Simulation summary

| Formula | Symmetry | Method | Result |
|---|---|---|---|
| C$_{44}$H$_{32}$O$_2$P$_2$ | C2 | r²SCAN+rVV10 | O 2p PDOS per atom integrated over occupied states 4.4; centroid of the occupied O 2p PDOS (E$_{VBM}$ = 0) -5.05 eV |
| Ba$_3$Sr$_2$Si$_2$N$_6$ | C2/c | r2SCAN | Ba 5p PDOS per atom integrated over occupied states 5.9; centroid of the occupied Ba 5p PDOS (E$_{VBM}$ = 0) -12.43 eV; Si 3p PDOS per atom integrated over occupied states 1.2; centroid of the occupied Si 3p PDOS (E$_{VBM}$ = 0) -3.54 eV; N 2p PDOS per atom integrated over occupied states 4.6; centroid of the occupied N 2p PDOS (E$_{VBM}$ = 0) -1.83 eV |
| NiPd$_5$Zn$_4$ | P4/mmm | r2SCAN | Ni 3d PDOS per atom integrated over occupied states 8.8; occupied Ni 3d band center relative to the Fermi level -1.73 eV; Pd 4d PDOS per atom integrated over occupied states 9.5; occupied Pd 4d band center relative to the Fermi level -3.31 eV; Zn 3d PDOS per atom integrated over occupied states 10; occupied Zn 3d band center relative to the Fermi level -7.48 eV |
| BaTeSe | C2 | r²SCAN+rVV10 | Se 4p PDOS per atom integrated over occupied states 4.9; centroid of the occupied Se 4p PDOS (E$_{VBM}$ = 0) -1.98 eV |